Simulation summary

Mg2GdCu (I4/mmm), on the lattice of Mg2GdAg by r2SCAN -> compression modulus 38 GPa